Computed values

At the harmonic transition-state theory on rev-vdW-DF2 level, SiClF3(ads) → SiClF2(ads) + F(ads) on Si-terminated Mo3Si(110) (remark: this method missed its lab check on barriers) shows a decadic logarithm of the forward rate coefficient in s⁻¹ at 200 °C of 5.4, a decadic logarithm of the forward rate coefficient in s⁻¹ at 300 °C of 6.5, a decadic logarithm of the forward rate coefficient in s⁻¹ at 400 °C of 7.3, a common logarithm of the rate constant of the back reaction in s⁻¹ per site, at 300 °C and unit coverages of 0.4 and a log10 of the reactive sticking coefficient at 300 °C of -7.1.
At the harmonic transition-state theory on r2SCAN+rVV10//rev-vdW-DF2 level, the reaction Ni(acac)2* → Ni(acac)* + acac* on Ni/Si-terminated NiSi(111) precovered with 1.3 acac per nm² (1.54 nm² cell, acac: acetylacetonate) (remark: the same calculation in rev-vdW-DF2 missed its lab check on clean surfaces' barriers; the saddle has no imaginary mode on a rigid slab; may be too fast, as any rise to the separated fragments isn't counted; DFT didn't follow the whole path) shows a decadic logarithm of the forward rate coefficient in s⁻¹ at 200 °C of 9.6, a decadic logarithm of the forward rate coefficient in s⁻¹ at 300 °C of 10.0, a decadic logarithm of the forward rate coefficient in s⁻¹ at 400 °C of 10.4 and a log10 γ (reaction probability per gas-phase collision with the surface, no blocking by the layer, 300 °C) of 0.0.
At the harmonic transition-state theory on r2SCAN+rVV10//rev-vdW-DF2 level, Co(CH2CHCH2)(CO)2* dissociation into Co(CH2CHCH2)(CO)* and CO* on Co(0001) (remark: the same calculation in rev-vdW-DF2 missed its lab check on barriers; its magnetic state may differ from rev-vdW-DF2's; the saddle has no imaginary mode on a rigid slab) shows a decadic logarithm of the forward rate coefficient in s⁻¹ at 200 °C of 13.0, a decadic logarithm of the forward rate coefficient in s⁻¹ at 300 °C of 13.1 and a decadic logarithm of the forward rate coefficient in s⁻¹ at 400 °C of 13.1.
According to harmonic transition-state theory on optB88-vdW//rev-vdW-DF2, BO* → B* + O* on Ru/Si-terminated CsCl-type RuSi(110) (remark: the same calculation in rev-vdW-DF2 missed its lab check on barriers; the surface itself rearranges) has a decadic logarithm of the forward rate coefficient in s⁻¹ at 200 °C of -12.4, a decadic logarithm of the forward rate coefficient in s⁻¹ at 300 °C of -8.2, a decadic logarithm of the forward rate coefficient in s⁻¹ at 400 °C of -5.2 and a common logarithm of the rate constant of the back reaction in s⁻¹ per site, at 300 °C and unit coverages of 4.4.